First-principles data

According to DFT (LDA), a 2D form of Sn3S4Se2 in No. 12 (1L nanosheet) has an electron affinity of 5.4 eV.

According to vdW-DF2, a (010) slab of CdNiF4 in No. 65 (10.4 Å thick film) has an electron affinity of 6.1 eV.

At the vdW-DF level, the (100) surface of Pb2SnSSe2 in Imm2 (8.5 Å film) shows an electron affinity of 3.4 eV.

At the HISS+SOC level, a (101) slab of Rb2TeO2F4 in No. 87 (20.4 Å thick film) shows an electron affinity of 2.0 eV.

At the DFT-r2SCAN level, the (11-20) surface of GaBN2 in P3m1 (5.7 Å film) shows an electron affinity of 3.1 eV.

At the PBEsol+D3(BJ) level, a (110) slab of MgSnBi2 in No. 122 (9.5 Å thick film) shows an electron affinity of 4.1 eV.

At the SCAN+rVV10 level, a 2D form of CaPS3 in No. 148 (layer count 2) shows an electron affinity of 3.9 eV.

At the HSE06+D3(BJ) level, a 2D form of AcFBrI in No. 160 (1L nanosheet) (remark: doubtful) shows an electron affinity of 2.7 eV.

According to DFT-HSE06, a (11-20) slab of CsCaSbCl6 in No. 149 (10.5 Å thick film) has an electron affinity of 3.2 eV.

At the DFT-HSE06 level, a (11-20) slab of CdHg3ZnTe5 in No. 160 (6.8 Å thick film) shows an electron affinity of 3.8 eV.

According to rMS-RPBEl, a 2D form of Hf2TiSe6 has an electron affinity of 5.0 eV.

At the DFT-r2SCAN level, a (010) slab of MgCu2SiSe3Te in No. 8 (16.3 Å thick film) shows an electron affinity of 3.9 eV.